Calculated properties

With optB86b-vdW on r²SCAN geometries, we obtain for vacancy-mediated Os diffusion in TiSi in Pnma (substituting for Ti, with an Ti vacancy partner, cell setting b < c < a) (remark: the same calculation in r2SCAN missed its lab check) an activation energy of diffusion at a fixed vacancy concentration of 2.70 eV.
Calculations on vacancy-mediated Nb diffusion in IrSi in Pnma (replacing iridium, paired with an iridium vacancy, b the shortest and c the longest axis) with RPBE on r²SCAN geometries (remark: the same calculation in r2SCAN missed its lab check; an upper bound) yield an activation energy of diffusion at a fixed vacancy concentration of 2.65 eV.
With r2SCAN, we obtain for vacancy-mediated Na diffusion in Ru2Al3 in I4/mmm (replacing ruthenium, with a ruthenium-site vacancy as its partner) (remark: this method missed its lab check; an upper bound) an activation energy of diffusion at a fixed vacancy concentration of 2.66 eV.
With RPBE on r²SCAN geometries, we obtain for vacancy-mediated Ir diffusion in MoC in P-6m2 (replacing carbon, with a carbon-site vacancy as its partner) (remark: the same calculation in r2SCAN missed its lab check; may not be converged with the cell's size; an upper bound) an activation energy of diffusion at a fixed vacancy concentration of 1.81 eV.
Calculations on Y migration by the vacancy mechanism in ZrC in Fm-3m (on Zr's site, paired with a vacancy of Zr) with RPBE on r²SCAN geometries (remark: the same calculation in r2SCAN missed its lab check; a lower path may be missing) yield an activation energy of diffusion at a fixed vacancy concentration of 4.15 eV.
Calculations on vacancy-mediated Cd diffusion in Pd2Si in P-62m (replacing palladium, with a palladium-site vacancy as its partner) with PBEsol on r²SCAN geometries (remark: the same calculation in r2SCAN missed its lab check) yield an activation energy of diffusion at a fixed vacancy concentration of 1.30 eV.
With optB86b-vdW on r²SCAN geometries, we obtain for Na migration by the vacancy mechanism in ZrSi2 in Cmcm (on Si's site, paired with a vacancy of Si, axes c < a < b) (remark: the same calculation in r2SCAN missed its lab check) an activation energy of diffusion at a fixed vacancy concentration of 1.11 eV.
Calculations on vacancy-mediated Mo diffusion in Ti3SiC2 in P63/mmc (replacing silicon, with a silicon-site vacancy as its partner) with PBEsol on r²SCAN geometries (remark: the same calculation in r2SCAN missed its lab check) yield an activation energy of diffusion at a fixed vacancy concentration of 0.86 eV.
Calculations on vacancy-mediated Cd diffusion in Ni2Al3 in P-3m1 (replacing aluminum, with an aluminum-site vacancy as its partner) with r2SCAN (remark: this method missed its lab check; an upper bound) yield an activation energy of diffusion at a fixed vacancy concentration of 0.76 eV.
Calculations on Li migration by the vacancy mechanism in OsAl in Pm-3m (on Os's site, paired with a vacancy of Os) with PBEsol on r²SCAN geometries (remark: the same calculation in r2SCAN missed its lab check; an upper bound) yield an activation energy of diffusion at a fixed vacancy concentration of 2.75 eV.
Calculations on Bi migration by the vacancy mechanism in WC in P-6m2 (on C's site, paired with a vacancy of C) with r2SCAN (remark: this method missed its lab check) yield an activation energy of diffusion at a fixed vacancy concentration of 3.98 eV.
Calculations on vacancy-mediated Fe diffusion in Ta2C in P-3m1 (replacing tantalum, with a tantalum-site vacancy as its partner) with optB86b-vdW on r²SCAN geometries (remark: the same calculation in r2SCAN missed its lab check) yield an activation energy of diffusion at a fixed vacancy concentration of 2.25 eV.
Calculations on Sb migration by the vacancy mechanism in Ta2N in P-31m (on Ta's site, paired with a vacancy of Ta) with r2SCAN (remark: this method missed its lab check) yield an activation energy of diffusion at a fixed vacancy concentration of 2.86 eV.
With RPBE on r²SCAN geometries, we obtain for vacancy-mediated Ta diffusion in ScAl in Pm-3m (replacing aluminum, with an aluminum-site vacancy as its partner) (remark: the same calculation in r2SCAN missed its lab check; the whole cell distorts, so it may depend on the cell's size; an upper bound) an activation energy of diffusion at a fixed vacancy concentration of 2.67 eV.
Calculations on vacancy-mediated Be diffusion in NbC in Fm-3m (replacing niobium, with a niobium-site vacancy as its partner) with RPBE on r²SCAN geometries (remark: the same calculation in r2SCAN missed its lab check; the ideal crystal is unstable in this method) yield an activation energy of diffusion at a fixed vacancy concentration of 3.10 eV.
Calculations on vacancy-mediated Zr diffusion in Ti5Si3 in P63/mcm (replacing titanium, with a titanium-site vacancy as its partner) with r2SCAN (remark: this method missed its lab check; a structure wasn't relaxed in its final electronic state) yield an activation energy of diffusion at a fixed vacancy concentration of 2.92 eV.